DFT results

- alpha-CsReO4 (I41/amd), (001) surface, 14.7 Å film: DFT (r2SCAN) electron affinity (EA) 3.20 eV
- Rb2NaP (P6_3/mmc), (10-10)-oriented surface, 18.2-Å-thick slab: vdW-DF2 electron work function 2.73 eV
- Mo2Ru3Ni (P3m1), (11-20)-oriented surface, 4.1-Å-thick slab: DFT (r2SCAN) electron work function 4.22 eV
- SrPdSi (P2_13), (001)-oriented surface, 9.7-Å-thick slab: PET-OMat-S (machine-learned potential) surface energy per unit area 0.85 J m⁻²
- InSbTe2 (P21/m), sheet, 1 layer: rVV10 electron work function 4.16 eV
- InGa2Te4 (I-42m), (101) surface, 16.3 Å film: rev-vdW-DF2 density of states within about 0.2 eV of the Fermi energy 0.417 states/eV per atom
- La4Pd2Ag5 (P2/m): HISS density of states within about 0.4 eV of the Fermi energy 0.552 states/eV per atom
- Hf2MoPtSi2 (Pmc2_1), (110)-oriented surface, 10.1-Å-thick slab: rev-vdW-DF2 density of states within about 0.2 eV of the Fermi energy 0.682 states/eV per atom
- Ti4C3O (R-3m), (11-20)-oriented surface, 7.6-Å-thick slab: DFT (LDA) electron work function 3.81 eV
- Ga4AsSb3 (P-4m2), neutral Cu interstitial, 32-atom cell: r2SCAN+SOC calculated energy separation between the highest filled and lowest empty states 0.000 eV
- ordered Cd0.2Zn0.8S0.6Te0.4 (Imm2), (010)-oriented surface, 6.1-Å-thick slab: hybrid DFT (HSE06) electron affinity (EA) 3.56 eV
- BaRhCu2 (R3m), (11-20)-oriented surface, 4.3-Å-thick slab: r2SCAN+SOC electron work function 3.37 eV
- Cd4HgSTe4 (R3m): DFT (r2SCAN) m_e* 0.06 m₀
- Ti3Ga (Pm-3m), (111) surface, 11.5 Å film: DFT (r2SCAN) calculated band gap 0.00 eV
- Nb5WMo4 (P4/mmm), (101) surface, 12.5 Å film: DFT (r2SCAN) (remark: doubtful) density of states within about 0.2 eV of the Fermi energy 0.856 states/eV per atom
- Ti6PdSn (Pm-3), neutral Ti-on-Sn antisite, relative to the pure elements, supercell of 32 atoms: PET-MAD-S 1.6 (machine-learned potential) ΔE_f 1.36 eV
- ZrFe3Ge2 (P6_3/mmc), neutral Fe self-interstitial, 36-site supercell: r2SCAN+rVV10 density of states within about 0.4 eV of the Fermi energy 0.624 states/eV per atom, DOS spin polarization near E_F -12.68 %, net magnetic moment of the simulation cell (spin only) 38.76 Bohr magnetons, largest single-site spin moment (m_max) 2.822 Bohr magnetons
- Pb4GeTe5 (I4): vdW-DF2 (remark: doubtful) directionally averaged hole effective mass (harmonic mean) 0.168 m₀
- LaPdGaAl2, film, in (100) orientation,, thickness ≈ 9 Å, indexed as {100} in the underlying tetragonal cell: DFT (LDA) calculated band gap 0.00 eV
- La4Sn3 (I-43d): HISS density of states within about 0.4 eV of the Fermi energy 0.379 states/eV per atom
- ZrSnS4 (P21): DFT (PBEsol) (remark: without LO-TO splitting) maximum zone-center phonon frequency (no LO-TO splitting) 371 cm^-1
- Cs4PtO4 (C2/m): DFT (PBEsol) elastic Debye temperature θ_D 167.8 K
- Co2Ag (P-3m1): DFT (PBEsol) K_0 176 GPa
- YSc3Zn8 (P3m1): DFT (r2SCAN) density of states within about 0.4 eV of the Fermi energy 0.723 states/eV per atom